## Hg2MoO5 (No. 2)
HSE06 results
calculated band gap: 3.02 eV

## perovskite caesium calcium hydride
QSGW with the vertex results
band gap by QSGW with the vertex: 5.93 eV
least direct gap by QSGW with the vertex: 5.93 eV

## LaN2 (No. 139)
PBE results
magnetic moment: 0.00 μB/atom

## L12 La3In (111)
r²SCAN results
work function: 3.06 eV

## NaOH (Pnma)
PBE results
bulk modulus: 17 GPa

## MnB2O4 (No. 7)
PBEsol results
width W of the frontier d bands: 1.35 eV
strongest hopping in the frontier d bands: 0.200 eV
spread of the frontier d orbitals' levels: 0.82 eV

## Li3Mg2Zr2B2 (P-6m2)
r²SCAN results
formation energy: -0.35 eV/atom

## K2NiPdF6 (No. 123)
r2SCAN linear response results
magnon bandwidth by linear response: 358 meV
Curie-Weiss temperature by linear response: -658 K
magnon speed by linear response: 73.0 km/s
mean-field Néel temperature by linear response: 899 K